r2SCAN+rVV10 run on BiInSnCl6 (P-31c, No. 163) finished: Cl NQCC (absolute value) = 16.0 MHz, highest zero-field quadrupole resonance frequency of the Cl nuclei = 8.74 MHz
r2SCAN+rVV10 run on Sr2CaPd4Bi3 (P-4m2) finished: Ca NQCC (absolute value) = 2.95 MHz, highest zero-field quadrupole resonance frequency of the Ca nuclei = 0.632 MHz
r²SCAN run on Ti5Ge2Sb2 (Cmce, No. 64) finished: Sb NQCC (absolute value) = 114 MHz, highest zero-field quadrupole resonance frequency of the Sb nuclei = 31.7 MHz
r2SCAN+rVV10 run on C11H19ClNNbOSi (P-1, No. 2) finished: Nb NQCC (absolute value) = 101 MHz, highest zero-field quadrupole resonance frequency of the Nb nuclei = 15.9 MHz, V_zz(Si) = 4.07 ×10²¹ V/m², Si quadrupolar asymmetry parameter η_Q = 0.53, V_zz(O) = -6.06 ×10²¹ V/m², O quadrupolar asymmetry parameter η_Q = 0.91
r²SCAN run on BiMg2O4 (Fd-3m, No. 227) finished: O NQCC (absolute value) = 5.94 MHz, highest zero-field quadrupole resonance frequency of the O nuclei = 1.78 MHz
r²SCAN run on Li2EuSiS4 (I-42m, No. 121) finished: S NQCC (absolute value) = 17.2 MHz, highest zero-field quadrupole resonance frequency of the S nuclei = 8.67 MHz
r2SCAN+rVV10 run on Sc(SH)S (Cmc2_1, No. 36) finished: H NQCC (absolute value) = 0.144 MHz, highest zero-field quadrupole resonance frequency of the H nuclei = 0.109 MHz
r²SCAN run on InBS2 (R-3m, No. 166) finished: B NQCC (absolute value) = 0.504 MHz, highest zero-field quadrupole resonance frequency of the B nuclei = 0.263 MHz
r²SCAN run on ScNb2Rh9 (P4/mmm, No. 123) finished: Nb NQCC (absolute value) = 3.45 MHz, highest zero-field quadrupole resonance frequency of the Nb nuclei = 0.575 MHz
r²SCAN run on Ba5Sr2Zn (Pbam) finished: Zn NQCC (absolute value) = 3.83 MHz, highest zero-field quadrupole resonance frequency of the Zn nuclei = 1.15 MHz
r2SCAN+rVV10 run on Ba2TiAs2 (Ibam) finished: Ti NQCC (absolute value) = 21.1 MHz, highest zero-field quadrupole resonance frequency of the Ti nuclei = 4.46 MHz, V_zz(As) = 6.49 ×10²¹ V/m², As quadrupolar asymmetry parameter η_Q = 0.51, As NQCC (absolute value) = 48.8 MHz, highest zero-field quadrupole resonance frequency of the As nuclei = 25.5 MHz
r²SCAN run on ScMn2B4 (Immm, No. 71) finished: Mn NQCC (absolute value) = 27.5 MHz, highest zero-field quadrupole resonance frequency of the Mn nuclei = 7.33 MHz